Computed values

an O vacancy near the interface of monoclinic HfO2(001) on amorphous SiO2, 1.7 Å into the monoclinic HfO2 from interface 2, at a site bonded to 3 Hf by HISS (remark: one site in one model; not converged with the cell's size; the same calculation in HSE06 missed its lab check) → transition level above valence band of monoclinic HfO2 (+2/+1) 4.76 eV